DFT results

| Formula | Space group | System | Theory | Remark | Surface energy per unit area [J/m2] |
|---|---|---|---|---|---|
| Ga4V2Sc(101) surface | No. 139 | 16.0 Å slab | WC | doubtful: it includes the strain energy of another functional's geometry | 1.7 |
| Hf2Zn3 | Cmcm | (001) surface, 8.4 Å film | HSE06 | doubtful: it includes the strain energy of another functional's geometry | 1.7 |
| VZnInF6(11-20) surface | No. 149 | 5.3 Å slab | PBEsol+U | doubtful: it includes the strain energy of another functional's geometry | 0.3 |
| Sc3SnO | P4/mbm | (100) surface, 12.3 Å film | r2SCAN | - | 1.3 |
| AlCo2Mn(110) surface | No. 225 | 8.0 Å slab | r2SCAN | doubtful | 2.4 |
| AgTeSe4(110) surface | No. 13 | 7.9 Å slab | PET-OMat-S (machine-learned potential) | - | 0.1 |
| GaAuTi4C2(11-20) surface | No. 187 | 7.6 Å slab | HSE06 | doubtful: it includes the strain energy of another functional's geometry | 2.4 |
| BiSc5Se4(010) surface | No. 71 | 8.3 Å slab | HSEsol | doubtful: it includes the strain energy of another functional's geometry | 0.5 |